First-principles data

Crystal  Symmetry  Functional  Result
bismuth aluminum sulfide (Bi3Al5S12)  Ia-3d  r²SCAN shifted to the HSE06 gap+SOC  RI (long-wavelength limit) 2.94; electronic contribution to the dielectric constant 8.63; refractive index at 589 nm 3.44; energy at which direct absorption first reaches 1 per micrometre 2.30 eV; theoretical absorption onset relative to the band gap 0.06 eV; energy at which direct absorption first reaches 10 per micrometre 2.54 eV
W2(PO4)3  R-3  r²SCAN+U shifted to the HSE06 gap  RI (long-wavelength limit) 1.90; electronic contribution to the dielectric constant 3.61; refractive index at 589 nm 1.97; long-wavelength refractive-index anisotropy 0.047; optical birefringence at 589 nm 0.066; energy at which direct absorption first reaches 1 per micrometre 1.39 eV
HSCl7  P-1  r²SCAN+rVV10 shifted to the HSE06 gap  RI (long-wavelength limit) 2.01; electronic contribution to the dielectric constant 4.03; refractive index at 589 nm 2.12; long-wavelength refractive-index anisotropy 0.441; optical birefringence at 589 nm 0.518; Abbe number Vd 11
Y2Ag2USe6  P-1  r²SCAN+rVV10 shifted to the HSE06 gap  RI (long-wavelength limit) 2.51; electronic contribution to the dielectric constant 6.32; refractive index at 589 nm 2.70; long-wavelength refractive-index anisotropy 0.135; optical birefringence at 589 nm 0.174; energy at which direct absorption first reaches 1 per micrometre 2.37 eV
potassium sodium cadmium bromide (K2NaCdBr5)  Cmc2_1  r²SCAN+rVV10 shifted to the HSE06 gap  RI (long-wavelength limit) 1.77; electronic contribution to the dielectric constant 3.12; refractive index at 589 nm 1.80; long-wavelength refractive-index anisotropy 0.026; optical birefringence at 589 nm 0.030; Abbe number Vd 28
Y2O2IBr  P4mm  r²SCAN+rVV10 shifted to the HSE06 gap  RI (long-wavelength limit) 2.06; electronic contribution to the dielectric constant 4.25; refractive index at 589 nm 2.11; long-wavelength refractive-index anisotropy 0.107; optical birefringence at 589 nm 0.118; Abbe number Vd 30
silver palladium fluoride (Ag2PdF6)  P4_2/mnm  r²SCAN shifted to the HSE06 gap  RI (long-wavelength limit) 2.41; electronic contribution to the dielectric constant 5.81; refractive index at 589 nm 3.76; long-wavelength refractive-index anisotropy 0.237; optical birefringence at 589 nm 0.955; energy at which direct absorption first reaches 1 per micrometre 2.16 eV
C8H15NO6  P2_1  r²SCAN+rVV10 shifted to the HSE06 gap  RI (long-wavelength limit) 1.59; electronic contribution to the dielectric constant 2.52; refractive index at 589 nm 1.60; long-wavelength refractive-index anisotropy 0.056; optical birefringence at 589 nm 0.060; Abbe number Vd 69
calcium lead manganese bromide (CaPbMnBr6)  P-31c  r²SCAN+U+rVV10 shifted to the HSE06 gap  RI (long-wavelength limit) 2.00; electronic contribution to the dielectric constant 4.01; refractive index at 589 nm 2.08; long-wavelength refractive-index anisotropy 0.017; optical birefringence at 589 nm 0.017; Abbe number Vd 19
rubidium sodium cerium sulfide (RbNaCeS3)  P2_1/m  r²SCAN+rVV10 shifted to the HSE06 gap  RI (long-wavelength limit) 2.26; electronic contribution to the dielectric constant 5.09; refractive index at 589 nm 2.53; long-wavelength refractive-index anisotropy 0.210; optical birefringence at 589 nm 0.329; energy at which direct absorption first reaches 1 per micrometre 2.45 eV
Ba2P2TeO9  P-1  r²SCAN shifted to the HSE06 gap  RI (long-wavelength limit) 1.76; electronic contribution to the dielectric constant 3.11; refractive index at 589 nm 1.79; long-wavelength refractive-index anisotropy 0.078; optical birefringence at 589 nm 0.088; Abbe number Vd 46
erbium yttrium copper oxide (ErYCu2O4)  P-3m1  r²SCAN shifted to the HSE06 gap  RI (long-wavelength limit) 2.06; electronic contribution to the dielectric constant 4.24; refractive index at 589 nm 2.14; long-wavelength refractive-index anisotropy 0.147; optical birefringence at 589 nm 0.189; Abbe number Vd 17